{"formula": "ordered Al₀.₅Ga₁.₅O₃", "sg": "Cm", "xc": "GGA-PBEsol", "formation energy referenced to the C2/m phases of Al₂O₃ and Ga₂O₃ [meV per atom]": -3.945}